HSE06 on r²SCAN geometries predicts that an O atom (bonded to 1 In and 3 Zn; 2.46 Å from the defect) at an O vacancy holding two H (charge 0; as two H on metals; the missing O was bonded to 3 In and 1 Zn; nearest metals In at 2.1 Å, Zn at 2.1 Å, In at 2.2 Å, In at 2.6 Å and Zn at 2.9 Å) in amorphous In-Zn-O with In:Zn = 1:3 (remark: such values missed their lab check; a learned potential made the glass) has a ¹⁷O quadrupole coupling C_Q (eQV_zz/h) of 1.75 MHz. r2SCAN gives cubic ruthenium monoaluminide (Pm-3m) (in tension along [221], other stresses relaxed) (remark: run without spin, though a magnetic state lies lower at the highest stress) a separation of the ruthenium–aluminum neighbours most extended by the load at 12.5% applied tensile strain of 2.887 Å. ωB97M-V/SMD//B3LYP-D4 gives aqueous acid attack by H3O⁺ on cluster-modeled In2O3 (In(OH)F(H2O)-OIn(OH)2(H2O)) with hydrolytic In-O bond rupture (3 further explicit waters, etchant at 1 mol/L, hydrolysis) (remark: this method missed its lab check; the metal has fewer neighbors than in many solids, so may react far more easily than its film; the metal may hold too few waters; ωB97M-V's barriers on metals are below measured ones; forms with a further bridge, which can be much lower, were left out) a ΔG‡(25 °C, largest rise from reactants or any earlier minimum) of 58.8 kJ/mol and a log10 k (Eyring, per bond, k in s⁻¹, 25 °C, 1 M etchant) of 2.5. HSE06 ΔSCF on r²SCAN+rVV10 geometries gives a B atom (bonded to 3 Cl, and to O of the surface) of intact adsorbed BCl3 on SiO2(101) (α-cristobalite, OSiMe3: 2.4 nm⁻², OH: 2.4 nm⁻²) (coverage 0.61 per nm²) (remark: its lab check passed, but had no case like this; one of several forms of this termination; at best metastable, as a reacted form is lower) an EB(B 1s) (adsorbate-free surface E_vac = 0, calibrated to one experimental line) of 198.29 eV. r²SCAN+rVV10 gives isolated In atom on free-standing monolayer h-BN with a tetravacancy (one N and its 3 neighbours removed) whose 6 rim sites are occupied by O (at the transition state for passing through) an E_def of the sheet of 0.20 eV. r2SCAN predicts that the Σ67 (972)[-111] symmetric tilt grain boundary in fcc Ir (remark: this method missed its lab check) has a grain boundary energy of 1.928 J/m^2 and an interface excess volume per area of 0.39 Å. r²SCAN+rVV10 on rescaled r²SCAN geometries predicts that migration of the hydrogen interstitial in cubic gold dialuminide (Fm-3m) (remark: not checked against measurements) has an activation barrier for 3D migration neglecting zero-point vibrational energy of 0.10 eV and a ZPE-corrected 3D migration barrier (ZPE from r2SCAN) of 0.04 eV. r²SCAN+rVV10 gives polar orthorhombic (Pca21) Hf0.5Zr0.5O2 with Ge on 6.25% of the cation sites ((001) film at +2% biaxial strain, one quasi-random Hf15Zr15Ge2O64 cell, lowest unconstrained path found for polarization reversal in 32 formula units) a volume per cation at the transition state of 34.47 Å³ and a theoretical Eg (at the transition state) of 4.46 eV.